{"formula": "Sr4Te3Se5", "sg": "P1", "xc": "HSEsol", "remark": "doubtful: it includes the strain energy of another functional's geometry", "mixing enthalpy with respect to C2/c SrSe2 and C2/c SrTe2 [meV per atom]": 18.63}
{"formula": "SrTeSe", "sg": "Cc, no. 9", "xc": "HSEsol", "remark": "doubtful: it includes the strain energy of another functional's geometry", "mixing enthalpy with respect to C2/c SrSe2 and C2/c SrTe2 [meV per atom]": 21.07}